Calculated properties

Crystal; Symmetry; Case; Method; Result; measured
β-cristobalite SiO2; I-42d; (110) surface, 8.9 Å film; PBE0@PBE; ionization energy 10.0 eV; SiO2 (amorphous): ionisation energy 9.4 eV
Ba2SrHf3O9; Cmmm; -; r²SCAN; calculated Eg 4.2 eV; -
TaW2; Fmmm; (001) slab, 13.5 Å film; GGA-PBEsol; work function 4.9 eV; -
GeSiO4; P21; (001) slab, 14.1 Å film; PBE+D3; CBM depth below vacuum 5.1 eV; -
CoNiGeSi; Pmc21; -; r²SCAN; formation energy per atom -0.3 eV/atom; -
WPb2; P6222; (0001) slab, 10.2 Å film; optB86b-vdW; work function 4.3 eV; -
GeSi2N4; I-42d; Al on the Si site, 1 in 8; PBE+D3(BJ); "total magnetic moment per cell 0.997 μB; largest single-site spin moment (m_max) 0.086 μB"; -
layered hexagonal AlN; -; (10-10) slab, 17.2 Å film; PBE0@PBE; calculated Eg 3.7 eV; bulk AlN (wurtzite, P63mc): band gap 6.2 eV (300 K, direct)
L12 ScPd3; Pm-3m; (111) surface, 6.8 Å film; WC; DOS near EF (about ±0.2 eV) 0.640 states/eV per atom; -
Co4Ni2PtCu5; Pmm2; -; GGA-PBE; formation energy per atom 0.1 eV/atom; -
InGaO3; R32; neutral Ga-on-In antisite, 40-atom cell; GGA-PBEsol; "average nearest-neighbor outward relaxation at the defect site -0.117 Å; max. displacement of host atoms 0.172 Å"; -
t-Te; -; (0001) slab, 9.9 Å film; PBE+D3(BJ); surface energy per unit area 0.6 J/m^2; -
TiAl; P-6m2; Pb substituting for Al, 1 in 18; r²SCAN; DOS near EF (about ±0.4 eV) 0.984 states/eV per atom; -
Li4Mg4AsP3; P-43m; -; PBEsol+D3(BJ); calculated Eg 1.2 eV; -
diamond (C); -; -; GGA-PBEsol; "unit-cell edge length a 3.553 Å; density ρ 3.558 g/cm³; mean nearest-neighbour (NN) spacing 1.538 Å; mean bond length at the C site for 4-fold coordination 1.538 Å"; a = 3.567 Å (cubic, single crystal, 300 K), density 3.51 g/cm³ (diamond, type IIa)
CsRbSnBr3I3; C2; -; PET-OMAD-S (machine-learned potential); volume per atom 39 A^3/atom; -